First-principles data

| Formula | Space group | Theory | ΔE_f [eV atom⁻¹] |
|---|---|---|---|
| SmCuCd | P-62m | r2SCAN meta-GGA | -0.31 |
| YMgSb₂ (yttrium magnesium antimonide) | P4/nmm, No. 129 | r2SCAN+rVV10 | -0.79 |
| SrCrO₃ (strontium chromium oxide) | I4/mcm, No. 140 | r2SCAN+U | -2.63 |
| K₂NaNp₂O₇ (potassium sodium neptunium oxide) | Cmc2₁, No. 36 | r2SCAN meta-GGA | -2.76 |
| Ba₂BiF₈ (barium bismuth fluoride) | Imm2, No. 44 | r2SCAN meta-GGA | -3.31 |
| B19 TiPd | Pmma, No. 51 | r2SCAN0 | -0.60 |
| Cs2La10Os2Br17 | C2/m | r2SCAN+rVV10 | -1.86 |
| La₄YN₄ (lanthanum yttrium nitride) | C2/m, No. 12 | r2SCAN meta-GGA | -1.44 |
| Mn(SO₄)₂ | P-1, No. 2 | r2SCAN+U+rVV10 | -1.47 |
| C₁₄H₁₆CoO₉ | P-1, No. 2 | r2SCAN+rVV10 | -0.54 |
| La₃GaN (lanthanum gallium nitride) | Cmcm, No. 63 | r2SCAN+rVV10 | -0.93 |
| intermetallic PtHg | P4/mmm, No. 123 | PBE0 | -0.14 |
| CaNiN (calcium nickel nitride) | P4₂/mmc, No. 131 | r2SCAN meta-GGA | -0.77 |
| SrCd2Sb2 | P-3m1 | revTPSS | -0.50 |
| Y₃IrTe₂ (yttrium iridium telluride) | Immm, No. 71 | r2SCAN+rVV10 | -1.30 |
| Ba₃AgU₂S₉ (barium silver uranium sulfide) | P3m1, No. 156 | r2SCAN+rVV10 | -1.74 |